Calculated properties

Q: What does r2SCAN give for Ga4LaY3 (space group P4/mmm, #123)?
A: The volume-normalized absorption cross section of a small nanosphere in water (400–700 nm) is 13 μm²/μm³ and the volume-normalized absorption cross section of a small nanosphere in water (700–1350 nm) is 3.2 μm²/μm³.

Q: What does r2SCAN give for Sr2PtCuN (space group P4/mmm)?
A: The volume-normalized absorption cross section of a small nanosphere in water (400–700 nm) is 14 μm²/μm³ and the volume-normalized absorption cross section of a small nanosphere in water (700–1350 nm) is 3.8 μm²/μm³.

Task: estimate the r2SCAN result for BaMg2AgGe (space group I4mm).
Answer: volume-normalized absorption cross section of a small nanosphere in water (400–700 nm) 17 μm²/μm³ and volume-normalized absorption cross section of a small nanosphere in water (700–1350 nm) 6.1 μm²/μm³

Task: estimate the r2SCAN result for BLaPtRh3 (space group P6/mmm, #191).
Answer: volume-normalized absorption cross section of a small nanosphere in water (400–700 nm) 14 μm²/μm³ and volume-normalized absorption cross section of a small nanosphere in water (700–1350 nm) 4.7 μm²/μm³

Q: What does r2SCAN give for Y3Au2In9 (space group Immm)?
A: The volume-normalized absorption cross section of a small nanosphere in water (400–700 nm) is 11 μm²/μm³ and the volume-normalized absorption cross section of a small nanosphere in water (700–1350 nm) is 3.6 μm²/μm³.

Q: What does r2SCAN give for As3Ca2GaRh4 (space group P-4m2, #115)?
A: The volume-normalized absorption cross section of a small nanosphere in water (400–700 nm) is 24 μm²/μm³ and the volume-normalized absorption cross section of a small nanosphere in water (700–1350 nm) is 5.6 μm²/μm³.

Task: estimate the r2SCAN result for LaNi8Sc3 (space group P3m1, #156).
Answer: volume-normalized absorption cross section of a small nanosphere in water (400–700 nm) 14 μm²/μm³ and volume-normalized absorption cross section of a small nanosphere in water (700–1350 nm) 3.9 μm²/μm³

Q: What does r2SCAN give for Mg2Zn (space group Pnma, #62)?
A: The volume-normalized absorption cross section of a small nanosphere in water (400–700 nm) is 5.9 μm²/μm³ and the volume-normalized absorption cross section of a small nanosphere in water (700–1350 nm) is 1.7 μm²/μm³.

Task: estimate the r2SCAN result for NPtZr2 (space group Cmcm, #63).
Answer: volume-normalized absorption cross section of a small nanosphere in water (400–700 nm) 16 μm²/μm³ and volume-normalized absorption cross section of a small nanosphere in water (700–1350 nm) 5.3 μm²/μm³

Q: What does r2SCAN give for CaIn (space group I4/mmm)?
A: The volume-normalized absorption cross section of a small nanosphere in water (400–700 nm) is 23 μm²/μm³ and the volume-normalized absorption cross section of a small nanosphere in water (700–1350 nm) is 5.3 μm²/μm³.

Q: What does r2SCAN give for Ti2AuGa3 (space group Imm2)?
A: The volume-normalized absorption cross section of a small nanosphere in water (400–700 nm) is 12 μm²/μm³ and the volume-normalized absorption cross section of a small nanosphere in water (700–1350 nm) is 4.9 μm²/μm³.

Task: estimate the r2SCAN result for Nb6NiRu5 (space group C2/m, #12).
Answer: volume-normalized absorption cross section of a small nanosphere in water (400–700 nm) 8.1 μm²/μm³ and volume-normalized absorption cross section of a small nanosphere in water (700–1350 nm) 3.3 μm²/μm³

Task: estimate the r2SCAN result for B6CrTi2 (space group P6/mmm, #191).
Answer: volume-normalized absorption cross section of a small nanosphere in water (400–700 nm) 15 μm²/μm³ and volume-normalized absorption cross section of a small nanosphere in water (700–1350 nm) 4.5 μm²/μm³

Q: What does r2SCAN give for CaRh3Sc2 (space group P4/mmm, #123)?
A: The volume-normalized absorption cross section of a small nanosphere in water (400–700 nm) is 27 μm²/μm³ and the volume-normalized absorption cross section of a small nanosphere in water (700–1350 nm) is 5.2 μm²/μm³.

Task: estimate the r²SCAN+rVV10 result for Sr2La4Bi3N2 (space group I4/mmm).
Answer: volume-normalized absorption cross section of a small nanosphere in water (400–700 nm) 7.7 μm²/μm³ and volume-normalized absorption cross section of a small nanosphere in water (700–1350 nm) 2.8 μm²/μm³

Task: estimate the r2SCAN result for N3Y4Zn (space group P6_3/mmc, #194).
Answer: volume-normalized absorption cross section of a small nanosphere in water (400–700 nm) 20 μm²/μm³ and volume-normalized absorption cross section of a small nanosphere in water (700–1350 nm) 15 μm²/μm³